We ran HSE06 with spin-orbit coupling on lanthanum actinium chloride (LaAcCl6) (space group P-6) and found that its ΔEg (smallest vertical gap minus band gap, HSE06 with SOC) is 0.00 eV and its decrease in the HSE06 bandgap on including SOC is 0.07 eV.

We ran HSE06 with spin-orbit coupling on CaBi2Te2S2 (space group R-3m) and found that its ΔEg (smallest vertical gap minus band gap, HSE06 with SOC) is 0.00 eV and its decrease in the HSE06 bandgap on including SOC is 1.09 eV.

When cubic CsK2Sb is calculated with HSE06 with spin-orbit coupling, the ΔEg (smallest vertical gap minus band gap, HSE06 with SOC) is 0.00 eV and the decrease in the HSE06 bandgap on including SOC is 0.18 eV.